PBE gives RbLuBr4 [No. 13] a calculated smallest valence-to-conduction band separation at the same k-point of 4.36 eV.

HSE06 gives potassium arsenide [No. 191] a magnetic moment per atom of 0.00 Bohr magnetons per atom.

r2SCAN+U predicts that Li2CoSiO4 [Pm] has a magnetic moment per atom of 0.00 Bohr magnetons per atom.

PBEsol gives SmGa2Al2 [No. 139] a Hubbard-I promotion energy of an f electron into empty conduction states of 5.8 eV.